BLYP run on Ti4ZnInN2 [P-6m2, #187], -3% uniaxial strain parallel to [1-100] finished: electronic DOS in a window of about ±0.2 eV centered on the Fermi energy = 0.505 states/eV per atom
DFT (LDA) run on CaSr2As2 [P-3m1, #164] (remark: without LO-TO splitting) finished: highest optical phonon frequency at Γ = 176 cm⁻¹
HSE06+BSE run on NaBaIrH6 [F-43m] finished: ground-state direct-exciton binding energy = 1.099 eV, index of refraction n at a wavelength of 589 nm accounting for electron-hole attraction = 2.142
DFT-PBEsol run on LiAg2NbSe3S [Cm, #8] (remark: doubtful) finished: direction-averaged hole mass mh (harmonic mean) = 0.722 m_0
DFT-PBEsol run on shcherbinaite (V2O5), under biaxial strain of +3% in the (100) plane finished: low-frequency dielectric constant = 16.3 [measured: unstrained V2O5 (Pmmn): static permittivity = 14]
HSE06+D3(BJ) run on InS [R-3m, #166] (remark: doubtful: it includes the strain energy of another functional's geometry) finished: ΔEf = -0.68 eV/atom [measured: InS (Pnnm): formation enthalpy = -133.9 kJ/mol (298 K)]
DFT-PBEsol run on Ti2PtLiIn2 [P-6m2] finished: elastic modulus C33 = 180.6 GPa, elastic modulus C44 = 32.40 GPa, Drude plasma energy ħω_p averaged over directions = 3.509 eV, in-plane Drude plasma frequency = 2.038 eV, c-axis Drude plasma frequency = 5.350 eV, ρ0λ averaged over transport directions = 12.64 10⁻¹⁶ Ω m²
HSE12+SOC run on SrCa5O6 [C2/m, #12] (remark: doubtful) finished: electron effective mass = 0.53 m_0
BLYP run on NbVBr6 [I4/mmm] finished: magnetic moment per atom = 0.00 Bohr magnetons per atom
MS-PBEl run on ZrSiSb2 [Amm2] (remark: doubtful) finished: electronic DOS in a window of about ±0.2 eV centered on the Fermi energy = 0.115 states/eV per atom
DFT (LDA) run on ScInWO6 [P-31c, #163] (remark: doubtful: it includes the strain energy of another functional's geometry) finished: ΔEf = -2.73 eV/atom
DFT (LDA) run on Pd3Sn [I4/mmm, #139], in the Ni3Sn lattice finished: electronic DOS in a window of about ±0.2 eV centered on the Fermi energy = 0.262 states/eV per atom, mean carrier speed at the Fermi energy = 9.680 10⁵ m/s
revPBE0 run on MgZnCuInS4 [I-4, #82] finished: calculated lowest direct bandgap = 2.996 eV
LAK run on layered perovskite K2ZnF4 (remark: doubtful: it includes the strain energy of another functional's geometry) finished: ΔEf = -3.00 eV/atom
SevenNet-0 (machine-learned potential) run on NdNiSi3 [I4mm, #107] finished: polycrystalline shear modulus in the Voigt-Reuss-Hill approximation = 31.69 GPa, Young's modulus (Voigt–Reuss–Hill average) = 86.78 GPa, elastic modulus C11 = 151.4 GPa, elastic modulus C12 = 89.96 GPa, elastic modulus C13 = 89.09 GPa, elastic modulus C33 = 156.2 GPa
DFT-HSE06 run on NiAu2 [I4/mmm, #139] finished: lowest ω_opt(Γ) (< 0 if imaginary) = 92.85 cm⁻¹
LDA+U run on Ca3InO [Pm-3m] (remark: without LO-TO splitting) finished: highest optical phonon frequency at Γ = 285 cm⁻¹
GAM run on CsNa2CuO2 [I4/mmm, #139] (remark: doubtful) finished: direction-averaged hole mass mh (harmonic mean) = 2.983 m_0
HISS run on ordered NaSn0.5Ge0.5Br3 [R3, #146] (remark: doubtful: the cell's symmetry or starting geometry may have kept it from a lower structure) finished: lowest ω_opt(Γ) (< 0 if imaginary) = -72.33 cm⁻¹
DFT-HSE06 run on KMg4SbBi2 [P4/mmm, #123], uniaxial ε_[001] = +2.4%, ε⊥ = 0 finished: calculated VBM–CBM gap = 1.27 eV
PET-OMat-S (machine-learned potential) run on Ge3STe2 [Cm] finished: polycrystalline shear modulus in the Voigt-Reuss-Hill approximation = 16.94 GPa, Young's modulus (Voigt–Reuss–Hill average) = 42.46 GPa, isotropic Poisson ratio (VRH) = 0.254, aggregate compressional wave velocity VP = 3.100 km/s, polycrystalline shear wave velocity = 1.781 km/s, Debye temperature ΘD from the average sound velocity = 198.3 K
DFT-PBEsol run on Ti2GeO [R3m, #160] finished: electronic DOS in a window of about ±0.2 eV centered on the Fermi energy = 0.623 states/eV per atom, mean carrier speed at the Fermi energy = 2.666 10⁵ m/s, polycrystalline shear modulus in the Voigt-Reuss-Hill approximation = 38.00 GPa, Young's modulus (Voigt–Reuss–Hill average) = 106.2 GPa, elastic modulus C11 = 279.8 GPa, elastic modulus C12 = 100.6 GPa
DFT-PBEsol run on ordered Sn0.125Si0.875 [I-42m, #121], under an applied pressure of 2 GPa (remark: without LO-TO splitting) finished: highest optical phonon frequency at Γ = 513 cm⁻¹
DFT-r2SCAN run on ordered In0.875Al0.125As [F-43m, #216] finished: a-axis length = 12.11 Å, density ρ = 5.355 g/cc, mean nearest-neighbour (NN) spacing = 2.588 Å